crystal & space group & method & result & measured \\
\hline
Li3AlH6 & R-3 & r²SCAN & energy above hull 0.0 meV/atom; cohesive energy 2.57 eV/atom; density 1.03 g/cm³ & density 1.02 g/cm³ \\
kieserite-type MgSeO$_{4}$·H$_{2}$O & - & r²SCAN & energy above hull 0.0 meV/atom; cohesive energy 3.99 eV/atom; density 3.18 g/cm³ & - \\
UO$_{2}$Br & Cmcm & r2SCAN+rVV10 & energy above hull 0.0 meV/atom; cohesive energy 6.24 eV/atom; density 7.00 g/cm³; formation energy with spin-orbit coupling -2.981 eV/atom & - \\
Zr$_{7}$O$_{8}$N$_{4}$ & P1 & r²SCAN & energy above hull 15 meV/atom; cohesive energy 7.32 eV/atom; density 5.87 g/cm³ & - \\
LaCuZnP$_{2}$ & P3m1 & r²SCAN & energy above hull 0.0 meV/atom; cohesive energy 4.13 eV/atom; density 5.66 g/cm³ & - \\
Ca$_{3}$Fe$_{2}$O$_{5}$Cl$_{2}$ & I4/mmm & r2SCAN+U+rVV10 & energy above hull 16 meV/atom; density 3.73 g/cm³ & - \\
La$_{2}$Cu$_{2}$O$_{5}$ & C2/m & r²SCAN & energy above hull 26 meV/atom; cohesive energy 5.70 eV/atom; density 6.37 g/cm³ & - \\
olivine FePO$_{4}$ & - & r2SCAN+U & energy above hull 0.0 meV/atom; density 3.64 g/cm³ & density 3.75 g/cm³ (η, crystal structure) \\